DD-PBE0 on HSE06 geometries predicts that interstitial Pt in diamond cubic Si (Fd-3m) (charge +1, spin 1/2, about C2h symmetry, nucleus: Si with 4 Si at 2.35 to 2.37 Å, 3.75 Å from the atom with the most spin, mean of 4 alike) (remark: probably depends on the cell's size) has a net spin on the atom (in its Voronoi cell) of 0.011 electrons.

hybrid DFT (HSE06) predicts that As on Si's site next to O on C's site in 4H-SiC (P63mc) (4H polytype, charge +2, spin 1/2, on the hexagonal site of C and the quasi-cubic site of Si, about Cs symmetry, nucleus: Si with 4 C at 1.86 to 1.89 Å, 2.97 Å from the atom with the most spin, mean of 2 alike) has a net spin on the atom (in its Voronoi cell) of 0.024 electrons, a net s spin on the atom (in its PAW sphere) of 0.004 electrons, a net p spin on the atom (in its PAW sphere) of 0.007 electrons and a net d spin on the atom (in its PAW sphere) of 0.005 electrons.